Computed values

- bare, unpassivated (001) surface of the C54 polymorph of TiSi2, Cl atom (bonded to 2 Ti of the surface) of adsorbed atomic Cl, surface coverage 0.64 nm⁻²: RPBE ΔSCF on r2SCAN+rVV10 geometries (remark: not checked against measurements; the thin slab distorts; the surface is metastable, as it has a lower form; includes a rearrangement of the slab; a bond of the surface opens) Cl 2p3/2 binding energy plus the adsorbate-free surface's work function minus the 2p3/2 binding energy of Cl bonded to H in gaseous HCl -4.97 eV
- pristine Ru(0001), Cl atom (in ClIn; bonded to In) of reacted InCl3 (split into ClIn (on Ru) and 2 × Cl (on Ru)), surface coverage 0.99 nm⁻²: r2SCAN ΔSCF on r2SCAN+rVV10 geometries (remark: not checked against measurements; other products may be lower; a charge-transfer final state, so the main line may lie higher) Cl 2p3/2 binding energy plus the adsorbate-free surface's work function minus the 2p3/2 binding energy of Cl bonded to In in gaseous InCl3 -2.87 eV, final-state effect on the Cl 2p3/2 core-electron binding energy shift from Cl bonded to In in gaseous InCl3, with energy scales aligned by adding the adsorbate-free surface's work function -2.13 eV